Computed values

terbium mercury selenide Tb₅HgSe₄ [I4/m], (001) face by r2SCAN+rVV10 => surface energy σ 0.88 J/m2
BaSr2SiO5 [I4/mcm], (100) surface by r2SCAN meta-GGA => surface energy σ 1.03 J/m2
OsAl3 [P42/mnm], (110) surface by r2SCAN+rVV10 => surface energy σ 2.08 J/m2
tungsten iodide W₃I₇ [P2₁/c], (111) face by r2SCAN meta-GGA => surface energy σ 0.10 J/m2
intermetallic PtTl(20-21) slab [P6₃/mmc] by RPBE => surface energy σ 0.52 J/m2
CaBi₂S₂F₄(101) slab [I4/mmm] by r2SCAN meta-GGA => surface energy σ 0.57 J/m2
hafnium copper germanide Hf₄CuGe₄ [C2/m], (11-2) face by r2SCAN meta-GGA => surface energy σ 1.39 J/m2
ordered CdTe₀.₈S₀.₂(11-20) slab [R3m] by r2SCAN+rVV10 => surface energy σ 0.35 J/m2
actinium indium selenide Ac₃InSe₆ [Cmc2₁], (110) face by r2SCAN+rVV10 => surface energy σ 0.61 J/m2
vanadium chromium silicide VCr₂Si₆ [C222], (001) face by r2SCAN meta-GGA => surface energy σ 2.04 J/m2
intermetallic ZrCo₇Pd₂₄(111) slab [Pm-3m] by r2SCAN meta-GGA => surface energy σ 1.56 J/m2
calcium palladium silicide Ca₃Pd₄Si₄ [Immm], (015) face by r2SCAN meta-GGA => surface energy σ 1.12 J/m2
molybdenum nickel boride MoNiB₂ [Pnma], (102) face, nonmagnetic calculation by r2SCAN meta-GGA => surface energy σ 2.95 J/m2
FeRh6Al3 [P21/m], (102) surface by r2SCAN meta-GGA => surface energy σ 2.32 J/m2
intermetallic Zn₂InBi₅(010) slab [Cm] by RPBE (remark: perhaps lowered by a distortion) => surface energy σ 0.14 J/m2
ordered Zr₀.₅Ti₀.₅(110) slab [Pm-3m] by r2SCAN+rVV10 => surface energy σ 1.82 J/m2
CaCu₁₆Cd₇Si₈S₃₂(11-1) slab [Cm] by r2SCAN meta-GGA => surface energy σ 0.60 J/m2
Ca4Sb2Te [I-42d], (112) surface by r2SCAN+rVV10 => surface energy σ 0.78 J/m2
sodium germanate(100) slab [Cmc2₁] by r2SCAN meta-GGA => surface energy σ 0.46 J/m2
intermetallic V₆MnGa(01-12) slab [R-3m] by r2SCAN meta-GGA => surface energy σ 2.47 J/m2
thallium copper tantalum sulfide Tl₃Cu₃Ta₂S₈ [C2], (001) face by r2SCAN meta-GGA => surface energy σ 0.13 J/m2
intermetallic Hf₂NiGa₃(010) slab [Cm], nonmagnetic calculation by r2SCAN meta-GGA => surface energy σ 1.81 J/m2
CdIn₂GeN₄(230) slab [Pmn2₁] by r2SCAN+rVV10 => surface energy σ 1.71 J/m2
scandium platinum silicide ScPtSi₂ [Pnma], (301) face by r2SCAN meta-GGA => surface energy σ 1.58 J/m2
silver mercury indium telluride AgHg₂InTe₄ [I-4], (103) face by r2SCAN+rVV10 => surface energy σ 0.38 J/m2
cesium tellurate(112) slab [Pnma] by r2SCAN+rVV10 => surface energy σ 0.36 J/m2
zirconium copper sulfide Zr₃CuS [Cmcm], (110) face by r2SCAN meta-GGA => surface energy σ 1.56 J/m2
calcium magnesium oxide(10-14) slab [R-3m] by r2SCAN+rVV10 => surface energy σ 0.96 J/m2
HgZn7In8P8S8 [P1], (-412) surface by r2SCAN meta-GGA => surface energy σ 0.57 J/m2
manganese nickel germanide Mn₂Ni₅Ge [Pbam], (041) face by r2SCAN meta-GGA => surface energy σ 1.84 J/m2
alpha-cesium molybdate(001) slab by r2SCAN meta-GGA => surface energy σ 0.20 J/m2
intermetallic BaCu₃Al₂(201) slab [Cmmm] by r2SCAN meta-GGA => surface energy σ 0.79 J/m2